Simulation summary

Ag₆Cu₅Al (Amm2), neutral V_{Cu} defect (next to 7 Ag and 5 Cu), simulation box of 36 atoms by r²SCAN+D3(BJ) -> electronic density of states near the Fermi level (within about 0.4 eV) 0.295 states/eV per atom
La₄SiP₂Se (P-1) by PET-MAD-S 1.6 (machine-learned potential) -> bulk modulus K 64 GPa